Calculated properties

formula  method  remark  result
the gas-phase protolysis TiCl4 + CH3OH → Ti(CH3O)Cl3 + HCl  CCSD(T)//ωB97X-D3(BJ)  the same calculation in ωB97M-V missed its lab check on transition metals' reaction enthalpies  ΔH_rxn at 298 K -20.0 kJ mol⁻¹
the gas-phase ligand exchange HfCl4 + SiH2I2 → HfCl3I + SiH2ClI  ωB97M-V//ωB97X-D3(BJ)  not checked against measurements  ΔH_rxn at 298 K 3.0 kJ mol⁻¹; Gibbs free energy of reaction at 100 °C and 1 bar -2.3 kJ mol⁻¹; Gibbs free energy of reaction at 200 °C and 1 bar -3.6 kJ mol⁻¹; Gibbs free energy of reaction at 300 °C and 1 bar -4.8 kJ mol⁻¹; Gibbs free energy of reaction at 400 °C and 1 bar -6.0 kJ mol⁻¹
the gas-phase protolysis SiH2I2 + CH3OH → SiHI2OCH3 + H2  ωB97M-V//ωB97X-D3(BJ)  -  ΔH_rxn at 298 K -102.3 kJ mol⁻¹; Gibbs free energy of reaction at 100 °C and 1 bar -86.1 kJ mol⁻¹; Gibbs free energy of reaction at 200 °C and 1 bar -81.7 kJ mol⁻¹; Gibbs free energy of reaction at 300 °C and 1 bar -77.6 kJ mol⁻¹; Gibbs free energy of reaction at 400 °C and 1 bar -73.6 kJ mol⁻¹
gas-phase reaction TaCl4(NEt2) → TaCl4(NHEt) + C2H4  ωB97M-V//PBE0-D3(BJ)  not checked against measurements  enthalpy of reaction at 298 K 81.3 kJ mol⁻¹; Gibbs energy change on reaction at 298 K and 1 bar 30 kJ mol⁻¹; Gibbs energy change on reaction at 500 K and 1 bar -6 kJ mol⁻¹; Gibbs energy change on reaction at 700 K and 1 bar -42 kJ mol⁻¹
gas-phase reaction CH2CHCCH → CHCHCCH + H  r2SCAN+rVV10//PBE0-D3(BJ)  not checked against measurements  enthalpy of reaction at 298 K 451.2 kJ mol⁻¹
gas-phase reaction CH3N(CH3)CH2CH2NCH2 → HN(CH3)2 + CH2CHNCH2  ωB97M-V//PBE0-D3(BJ)  not checked against measurements  enthalpy of reaction at 298 K 65.6 kJ mol⁻¹
gas-phase oxidative addition CuCp + H2 → CuH2Cp  r2SCAN-D4//ωB97X-D3(BJ)  the same calculation in ωB97M-V missed its lab check on transition metals' reaction enthalpies; a species has a lower, rearranged form; a species is a high-lying triplet, not what would really form  ΔH_rxn at 298 K 130.8 kJ mol⁻¹
gas-phase reaction Nb((CH3)3CN)(N(CH3)2)3 → Nb(CH3C(CH3)N)(N(CH3)2)3 + CH3  r2SCAN-D4//PBE0-D3(BJ)  not checked against measurements  enthalpy of reaction at 298 K 245.5 kJ mol⁻¹